DFT (PBE) run on ordered Zr0.5Ti0.5Si (space group P21/m), +0.8% biaxial strain in the (001) plane finished: electronic density of states near the Fermi level (within about 0.2 eV) = 0.304 states/eV per atom, strain energy = 1.607 meV/atom, mean biaxial stress (tension positive) = 2.080 GPa
DFT (PBE) run on Cr-Co-Pb compound Cr2CoPb (space group Fm-3m), on the lattice of Cr2CoGa (remark: doubtful) finished: net magnetic moment μ = 1.6 Bohr magnetons per atom
DFT (PBEsol) run on palladium indium antimonide Pd2InSb (space group P4/mmm) finished: Fermi-surface average of v_F = 6.791 10⁵ m/s
RPBE run on ordered Sc0.5Ga0.5N (space group R-3m) (remark: doubtful: it includes the strain energy of another functional's geometry) finished: energy per atom referenced to the P-3m1 atomic arrangement = 9.045 meV/atom
DFT-LDA run on magnesium copper telluride MgCu2Te2 (space group P-4m2) finished: min. optical phonon freq. at Γ (imag. as negative) = -25.19 cm-1
DFT-LDA run on Na3PS2Se2 (space group Fmm2) finished: formation energy from the elements = -0.9 eV/atom
DFT (PBEsol) run on barium titanium lead oxide Ba2TiPbO6 (space group P4/mmm) finished: Hill-averaged shear modulus G_H = 85.97 GPa, VRH Young's modulus = 214.9 GPa, elastic stiffness c11 = 267.0 GPa, elastic stiffness c12 = 83.80 GPa, elastic stiffness c13 = 80.81 GPa
PET-OMAD-S (machine-learned potential) run on GaAl2PAs2 (space group I-4m2), at 2 GPa finished: average volume per atom = 21 Å³/atom
DFT (PBE) run on manganese iron silicide Mn5Fe5Si6 (space group Amm2) finished: largest on-site spin moment = 2.800 μB
SCAN run on zirconium molybdenum carbide ZrMoC2 (space group R-3m) (remark: doubtful: it includes the strain energy of another functional's geometry) finished: formation energy from the elements = -0.5 eV/atom
DFT (PBEsol) run on cobalt nickel silicide Co3NiSi4 (space group R3), +1.5% biaxial strain in the (0001) plane finished: perpendicular strain ε_⊥ along the (0001) normal = -1.092 %
PET-OMAD-S (machine-learned potential) run on magnesium beryllium telluride MgBeTe4 (space group P21/c) finished: K_0 = 50 GPa